First-principles data

Calculations on Cu2PdSi (#119) with r²SCAN yield an ε2^inter(3 eV) of 9.3 and an ε2^inter(5 eV) of 7.5.
Calculations on Sc8As4PS3 (#166) with r²SCAN yield an ε2^inter(3 eV) of 9.5 and an ε2^inter(5 eV) of 8.6.
Calculations on Y2Pd4CuAs3 (#115) with r²SCAN yield an ε2^inter(3 eV) of 11 and an ε2^inter(5 eV) of 6.8.
With r²SCAN, we obtain for TaPt8 (#139) an ε2^inter(3 eV) of 22 and an ε2^inter(5 eV) of 6.9.
Calculations on Sc3Zr3FeSb2 (#189) with r²SCAN yield an ε2^inter(3 eV) of 13 and an ε2^inter(5 eV) of 7.9.
With r²SCAN, we obtain for La2IrPdZn (P4/nmm) an ε2^inter(0.5 eV) of 64, an ε2^inter(0.75 eV) of 38, an ε2^inter(1 eV) of 26, an ε2^inter(1.25 eV) of 21, an ε2^inter(1.5 eV) of 27 and an ε2^inter(2 eV) of 21.
With r²SCAN, we obtain for Y3ZnGa3Sn2 (#189) an ε2^inter(0.5 eV) of 22, an ε2^inter(0.75 eV) of 22, an ε2^inter(1 eV) of 41, an ε2^inter(1.25 eV) of 39, an ε2^inter(1.5 eV) of 41 and an ε2^inter(2 eV) of 27.
With r²SCAN, we obtain for Sc4RhPt2 (#166) an ε2^inter(0.5 eV) of 19, an ε2^inter(0.75 eV) of 29, an ε2^inter(1 eV) of 32, an ε2^inter(1.25 eV) of 35, an ε2^inter(1.5 eV) of 25 and an ε2^inter(2 eV) of 13.
Calculations on La12YAl3 (#123) with r²SCAN yield an ε2^inter(0.5 eV) of 89, an ε2^inter(0.75 eV) of 63, an ε2^inter(1 eV) of 50, an ε2^inter(1.25 eV) of 45, an ε2^inter(1.5 eV) of 36 and an ε2^inter(2 eV) of 25.
Calculations on BaYSe2 (#160) with r2SCAN+rVV10 yield an ε2^inter(0.5 eV) of 1.4, an ε2^inter(0.75 eV) of 17, an ε2^inter(1 eV) of 10, an ε2^inter(1.25 eV) of 5.7, an ε2^inter(1.5 eV) of 3.3 and an ε2^inter(2 eV) of 1.3.
With r2SCAN+rVV10, we obtain for BaAgTe2 (#129) an ε2^inter(0.5 eV) of 0.10, an ε2^inter(0.75 eV) of 0.07, an ε2^inter(1 eV) of 0.22, an ε2^inter(1.25 eV) of 1.1, an ε2^inter(1.5 eV) of 1.1 and an ε2^inter(2 eV) of 1.1.
Calculations on Au3GaBi2 (Imm2) with r²SCAN yield an ε2^inter(3 eV) of 12 and an ε2^inter(5 eV) of 4.8.
Calculations on PdGa6Ge2 (P-62m) with r²SCAN yield an ε2^inter(0.5 eV) of 145, an ε2^inter(0.75 eV) of 89, an ε2^inter(1 eV) of 87, an ε2^inter(1.25 eV) of 88, an ε2^inter(1.5 eV) of 59 and an ε2^inter(2 eV) of 35.
Calculations on HfTiCAs (#186) with r²SCAN yield an ε2^inter(3 eV) of 14 and an ε2^inter(5 eV) of 11.
Calculations on La2AuAl3 (P63/mmc) with r²SCAN yield an ε2^inter(0.5 eV) of 76, an ε2^inter(0.75 eV) of 63, an ε2^inter(1 eV) of 45, an ε2^inter(1.25 eV) of 31, an ε2^inter(1.5 eV) of 27 and an ε2^inter(2 eV) of 25.
Calculations on Y4ScTe5 (I4/mmm) with r2SCAN+rVV10 yield an ε2^inter(3 eV) of 4.0 and an ε2^inter(5 eV) of 9.3.